First-principles data

Task: estimate the r2SCAN+rVV10 result for the reaction SiH2Cl2(g) + H* → SiHCl2* + H2(g) (exchange with a surface group; the two bonds swap partners) at a surface Sn atom next to Ge on H-covered Ge(001)-2×1 (2.56 nm² cell).
Answer: transition-state interatomic distance of the Si–Sn bond made in the reaction 2.97 Å, d(H–H) at the TS (bond formed) 1.21 Å, d(Si–H) at the TS (bond cleaved) 1.64 Å, d(Sn–H) at the TS (bond cleaved) 2.07 Å and lower bound on the imaginary frequency of the transition state 1073 1/cm